With GW (G0W0@PBE), we obtain for Na₃OI [#221] (+2.4% biaxial strain parallel to (001)) a calculated lowest direct bandgap of 3.021 eV.
With PBE, we obtain for ordered Sn₀.₂₅Si₀.₇₅O₂ [#71] a lattice constant a of 5.688 angstrom, a lattice parameter b of 6.116 angstrom, a lattice parameter c of 6.329 angstrom, a volumetric mass density of 4.992 g/cc and an average nearest-neighbor distance of 1.813 angstrom.